Calculations on trigonal Sc$_2$InN$_3$ in No. 164 (+2% (10$\bar{1}$0) biaxial strain, out-of-plane dimension fixed) with PET-OMAD-S (machine-learned potential) yield an energy relative to the unstrained cell of 12.67 meV/atom and a mean in-plane stress, positive in tension of 8.363 GPa.

Calculations on NaSbTe2 in R-3m (+2.4% uniaxial strain along [0001]) with PBE+D3(BJ) yield an energy relative to the unstrained cell of 1.723 meV/atom and a uniaxial stress, positive in tension of 0.773 GPa.

With rev-vdW-DF2, we obtain for orthorhombic W$_2$SSe$_3$ in No. 31 ([100], [010] shear strain component = +3.6%) an energy relative to the unstrained cell of 1.306 meV/atom and a shear stress of 0.556 GPa.

Calculations on cubic zirconium oxysulfide (ε = +1.5% along [111], all other strain components zero) with PET-MAD-S 1.6 (machine-learned potential) yield an energy relative to the unstrained cell of 2.288 meV/atom and a uniaxial stress, positive in tension of 3.097 GPa.

Calculations on orthorhombic scandium tantalate (ScTaO$_4$) in No. 36 (+1% isotropic strain within the (001) plane) with SevenNet-l3i5 (machine-learned potential) yield an energy relative to the unstrained cell of 2.416 meV/atom and a mean in-plane stress, positive in tension of 2.946 GPa.

With PET-OMat-S (machine-learned potential), we obtain for rhombohedral InGaAsSb in No. 160 (+1% isotropic strain within the (0001) plane) an energy relative to the unstrained cell of 1.633 meV/atom and a mean in-plane stress, positive in tension of 0.825 GPa.

With AM05, we obtain for trigonal CdHgSTe in No. 156 (uniaxial strain ε = +2.4% along [0001]) an energy relative to the unstrained cell of 3.241 meV/atom and a uniaxial stress, positive in tension of 1.558 GPa.

With CHGNet 0.3.0 (machine-learned potential), we obtain for a 2D sheet of carbon (C) (ε$_{yy}$ = +4%, other strain components zero, y in-plane and ⊥ shortest lattice vector) an energy relative to the unstrained cell of 36.05 meV/atom and a uniaxial stress, positive in tension of 10.98 N/m.